DFT results

ordered Mg0.25Zn0.75F2 [Immm, #71]
functional: PBEsol
transverse speed of sound in a polycrystal: 2.937 km/s
elastic Debye temperature: 435.4 K

Al2GaScN4 [P-42m, #111], +3.6% biaxial strain in the (001) plane
functional: PBEsol
transverse speed of sound in a polycrystal: 4.264 km/s
elastic Debye temperature: 622.8 K